The reaction N-H* + MoCl5 → N-MoCl4* + HCl on amorphous Si3N4 with 4.3 NH2 and 4.3 NH per nm² (1.16 nm² cell, gas at 10 Pa) was studied in transition-state theory on optB88-vdW//r2SCAN+rVV10 (remark: r2SCAN+rVV10 missed its lab check on sticking probabilities; includes a surface proton's move; its edge-sharing tetrahedra may be unusually reactive; one patch of a glass that a learned potential made; the adsorbed by-product has given its proton to another atom; the slab has a lower form), where its log10 of the net rate per site in s⁻¹, ignoring competing reactions (150 °C) equals -4.3, its log10 of the net rate per site in s⁻¹, ignoring competing reactions (250 °C) equals -1.1, its log10 of the net rate per site in s⁻¹, ignoring competing reactions (350 °C) equals 1.1 and its log10 of the net rate per site in s⁻¹, ignoring competing reactions (450 °C) equals 2.6. The reaction AlMe3 → AlMe2* + Me* (AlMe3 = trimethylaluminium) at a full inhibitor layer of butanethiol (bound by BuSH → C4H9S* + ½ H2; 5.7 per nm²), less one molecule per cell, on pristine Ru(0001) (in-plane cell area 1.57 nm², pressure of the gas 10 Pa) was studied in transition-state theory on r2SCAN+rVV10 (remark: not checked against measurements; from a constrained structure, not a true saddle; the product can fall back, so it assumes a further step that takes 1 s; the top may be a constrained point on the way into the layer; with estimated vibrations), where its log10 of the net rate per site in s⁻¹, ignoring competing reactions (150 °C) equals -0.2, its log10 of the net rate per site in s⁻¹, ignoring competing reactions (250 °C) equals -2.9 and its log10 of the net rate per site in s⁻¹, ignoring competing reactions (350 °C) equals -4.7. The reaction O-H* + Mo(NtBu)2(NMe2)2 → O-Mo(NtBu)2(NMe2)* + HNMe2 (Mo(NtBu)2(NMe2)2 = bis(tert-butylimido)bis(dimethylamido)molybdenum) at a full inhibitor layer of acetic acid (bound by AcOH + OH* → C2H3O2* + H2O; 3.4 per nm²) on amorphous SiO2 with 4.1 OH per nm² (1.45 nm² cell, gas at 10 Pa) was studied in transition-state theory on ωB97M-V//r2SCAN+rVV10 (remark: not checked against measurements; an unconfirmed saddle; one patch of a glass that a learned potential made; the separated products may be too high; the slab has a lower form; with estimated vibrations), where its log10 of the net rate per site in s⁻¹, ignoring competing reactions (150 °C) equals -1.5, its log10 of the net rate per site in s⁻¹, ignoring competing reactions (250 °C) equals -2.4 and its log10 of the net rate per site in s⁻¹, ignoring competing reactions (350 °C) equals -3.0. Within transition-state theory on rev-vdW-DF2//r2SCAN+rVV10, the reaction Hf(MeCp)2Me(OMe) → Hf(MeCp)2(OMe)* + Me* (Hf(MeCp)2Me(OMe) = methoxo(methyl)bis(methylcyclopentadienyl)hafnium) at a full inhibitor layer of butylphosphonic acid (bound by BuPO3H2 → PC4H10O3* + ½ H2; 5.4 per nm²), less one molecule per cell, on pristine W(110) (in-plane cell area 1.48 nm², pressure of the gas 10 Pa) (remark: not checked against measurements; from a constrained structure, not a true saddle; the final products' energy is unknown; the inhibitors move aside, over an unknown barrier; the reference layer relaxed to a lower form; with estimated vibrations) is found to have a log10 of the net rate per site in s⁻¹, ignoring competing reactions (150 °C) of -77.7, a log10 of the net rate per site in s⁻¹, ignoring competing reactions (250 °C) of -63.8 and a log10 of the net rate per site in s⁻¹, ignoring competing reactions (350 °C) of -54.4. Within transition-state theory on optB88-vdW//r2SCAN+rVV10, the reaction O-H* + MoO2Cl2 → O-MoO2Cl* + HCl at a full inhibitor layer of aniline (bound by aniline + OH* → C6H6N* + H2O; 4.2 per nm²) on amorphous HfO<sub>2</sub> with 6.7×10¹⁴ OH/cm² (in-plane cell area 1.19 nm², pressure of the gas 10 Pa) (remark: not checked against measurements; an unconfirmed saddle; one patch of a glass that a learned potential made; with estimated vibrations) is found to have a log10 of the net rate per site in s⁻¹, ignoring competing reactions (250 °C) of -2.4, a log10 of the net rate per site in s⁻¹, ignoring competing reactions (400 °C) of -2.3 and a log10 of the net rate per site in s⁻¹, ignoring competing reactions (550 °C) of -2.2. Within transition-state theory on r2SCAN+rVV10, the reaction O-H* + HfCp2Me2 → O-Hf(C5H5)Me2* + CpH (HfCp2Me2 = bis(cyclopentadienyl)dimethylhafnium) on hydroxylated m-ZrO<sub>2</sub>(-111) with 4.5 × 10¹⁴ bridging OH/cm² (in-plane cell area 1.33 nm², pressure of the gas 10 Pa) (remark: this method missed its lab check on sticking probabilities; a lower path may exist; includes a rearrangement of the surface; with estimated vibrations) is found to have a log10 of the net rate per site in s⁻¹, ignoring competing reactions (150 °C) of 1.6, a log10 of the net rate per site in s⁻¹, ignoring competing reactions (250 °C) of 0.9, a log10 of the net rate per site in s⁻¹, ignoring competing reactions (350 °C) of 0.4 and a log10 of the net rate per site in s⁻¹, ignoring competing reactions (450 °C) of 0.1. The reaction O-H* + Zr(NMe2)4 → O-Zr(NMe2)3* + HNMe2 (Zr(NMe2)4 = tetrakis(dimethylamido)zirconium) on TiN(111) capped by 1 ML O in the next-layer N positions, with one in three O bearing H (in-plane cell area 0.93 nm², pressure of the gas 10 Pa) was studied in transition-state theory on r2SCAN+rVV10 (remark: this method missed its lab check on sticking probabilities; a lower, reacted state exists; from a constrained structure, not a true saddle; with estimated vibrations), where its log10 of the net rate per site in s⁻¹, ignoring competing reactions (150 °C) equals 4.2, its log10 of the net rate per site in s⁻¹, ignoring competing reactions (250 °C) equals 4.1, its log10 of the net rate per site in s⁻¹, ignoring competing reactions (350 °C) equals 4.1 and its log10 of the net rate per site in s⁻¹, ignoring competing reactions (450 °C) equals 4.1. Within transition-state theory on optB88-vdW//r2SCAN+rVV10, the reaction Hf(NMe2)4 → Hf(NMe2)3* + NMe2* (Hf(NMe2)4 = tetrakis(dimethylamido)hafnium) at a full inhibitor layer of ethanol (bound by EtOH → C2H5O* + ½ H2; 5.9 per nm²) on bare Mo(110) (1.54 nm² cell, gas at 10 Pa) (remark: not checked against measurements; a product has no bond to the surface, and might desorb; the product can fall back, so it assumes a further step that takes 1 s; with estimated vibrations) is found to have a log10 of the net rate per site in s⁻¹, ignoring competing reactions (150 °C) of -36.2, a log10 of the net rate per site in s⁻¹, ignoring competing reactions (250 °C) of -32.9 and a log10 of the net rate per site in s⁻¹, ignoring competing reactions (350 °C) of -30.7. Within transition-state theory on r2SCAN+rVV10, the reaction Ru(tmm)(CO)3 → Ru(tmm)(CO)2* + CO (Ru(tmm)(CO)3 = tricarbonyl(trimethylenemethane)ruthenium) at a full inhibitor layer of butanethiol (bound by BuSH + OH* → C4H9S* + H2O; 5.2 per nm²) on amorphous InGaZnO<sub>4</sub> with 6.9×10¹⁴ OH/cm² (in-plane cell area 1.16 nm², pressure of the gas 10 Pa) (remark: not checked against measurements; from a constrained structure, not a true saddle; one patch of a glass that a learned potential made; the final products' energy is unknown; the slab has a lower form; with estimated vibrations) is found to have a log10 of the net rate per site in s⁻¹, ignoring competing reactions (150 °C) of -65.3, a log10 of the net rate per site in s⁻¹, ignoring competing reactions (250 °C) of -52.9 and a log10 of the net rate per site in s⁻¹, ignoring competing reactions (350 °C) of -44.5. The reaction [C2H3O2]* + WCl5 → Cl* + [C2H3O2]WCl4* at a full inhibitor layer of acetic acid (bound by AcOH + OH* → C2H3O2* + H2O; 5.4 per nm²), less one molecule per cell, on amorphous Al<sub>2</sub>O<sub>3</sub> with 7.2×10¹⁴ OH/cm² (in-plane cell area 1.11 nm², pressure of the gas 10 Pa) was studied in transition-state theory on HSE06-D3(BJ)//r2SCAN+rVV10 (remark: not checked against measurements; from a constrained structure, not a true saddle; one patch of a glass that a learned potential made; the product can fall back, so it assumes a further step that takes 1 s; the reference layer relaxed to a lower form; the slab has a lower form; with estimated vibrations), where its log10 of the net rate per site in s⁻¹, ignoring competing reactions (250 °C) equals -11.7, its log10 of the net rate per site in s⁻¹, ignoring competing reactions (400 °C) equals -11.4 and its log10 of the net rate per site in s⁻¹, ignoring competing reactions (550 °C) equals -11.9. The reaction HfCpCl3 → Hf(C5H5)Cl2* + Cl* (HfCpCl3 = trichloro(cyclopentadienyl)hafnium) at a full inhibitor layer of butanethiol (bound by BuSH → C4H9S* + ½ H2; 6.1 per nm²) on pristine Cu(111) (in-plane cell area 1.48 nm², pressure of the gas 10 Pa) was studied in transition-state theory on r2SCAN+rVV10 (remark: not checked against measurements; a surface atom is drawn up, over an unknown barrier; from a constrained structure, not a true saddle; its electronic state is in doubt; the final products' energy is unknown; with estimated vibrations), where its log10 of the net rate per site in s⁻¹, ignoring competing reactions (150 °C) equals -43.1, its log10 of the net rate per site in s⁻¹, ignoring competing reactions (250 °C) equals -35.1 and its log10 of the net rate per site in s⁻¹, ignoring competing reactions (350 °C) equals -29.6. The reaction Si-H* + BCl3 → Si-BCl2* + HCl on Si(110), with one H on each top Si atom (1.25 nm² cell, gas at 10 Pa) was studied in transition-state theory on HSE06-D3(BJ)//r2SCAN+rVV10 (remark: r2SCAN+rVV10 missed its lab check on sticking probabilities; with estimated vibrations), where its log10 of the net rate per site in s⁻¹, ignoring competing reactions (150 °C) equals -18.6, its log10 of the net rate per site in s⁻¹, ignoring competing reactions (250 °C) equals -15.0, its log10 of the net rate per site in s⁻¹, ignoring competing reactions (350 °C) equals -12.5 and its log10 of the net rate per site in s⁻¹, ignoring competing reactions (450 °C) equals -10.7. The reaction Hf(NMe2)4 → Hf(NMe2)3* + NMe2* (Hf(NMe2)4 = tetrakis(dimethylamido)hafnium) at a full inhibitor layer of 3-hexyne (bound by hexyne + H* → C6H11*; 2.8 per nm²), less one molecule per cell, on Cu<sub>2</sub>O(100) slab with 5.6 bridge-bonded OH per nm² (native Cu oxide model) (in-plane cell area 1.43 nm², pressure of the gas 10 Pa) was studied in transition-state theory on rev-vdW-DF2//r2SCAN+rVV10 (remark: not checked against measurements; a product has no bond to the surface, and might desorb; an unconfirmed saddle; the product can fall back, so it assumes a further step that takes 1 s; with estimated vibrations), where its log10 of the net rate per site in s⁻¹, ignoring competing reactions (150 °C) equals -13.3, its log10 of the net rate per site in s⁻¹, ignoring competing reactions (250 °C) equals -14.3 and its log10 of the net rate per site in s⁻¹, ignoring competing reactions (350 °C) equals -15.2. The reaction C2H5O* + H2O → EtOH + OH* at a full inhibitor layer of ethanol (bound by EtOH + OH* → C2H5O* + H2O; 4.1 per nm²) on amorphous TiO<sub>2</sub> with 4.1×10¹⁴ OH/cm² (in-plane cell area 1.46 nm², pressure of the gas 10 Pa) was studied in transition-state theory on rev-vdW-DF2//r2SCAN+rVV10 (remark: r2SCAN+rVV10 missed its lab check on layers' densities and losses; one patch of a glass that a learned potential made; the loss may only thin the layer), where its log10 of the net rate per site in s⁻¹, ignoring competing reactions (150 °C) equals -0.1, its log10 of the net rate per site in s⁻¹, ignoring competing reactions (250 °C) equals 0.0, its log10 of the net rate per site in s⁻¹, ignoring competing reactions (350 °C) equals 0.1 and its log10 of the net rate per site in s⁻¹, ignoring competing reactions (450 °C) equals 0.2. The reaction OH* + EtOH → OEt* + H2O (EtOH = ethanol) on amorphous WO3 with 4.1 OH per nm² (a model of tungsten's native oxide) (1.46 nm² cell, gas at 10 Pa) was studied in transition-state theory on ωB97M-V//r2SCAN+rVV10 (remark: r2SCAN+rVV10 missed its lab check on sticking probabilities; one patch of a glass that a learned potential made), where its log10 of the net rate per site in s⁻¹, ignoring competing reactions (150 °C) equals -7.0, its log10 of the net rate per site in s⁻¹, ignoring competing reactions (250 °C) equals -5.7, its log10 of the net rate per site in s⁻¹, ignoring competing reactions (350 °C) equals -4.9 and its log10 of the net rate per site in s⁻¹, ignoring competing reactions (450 °C) equals -4.3.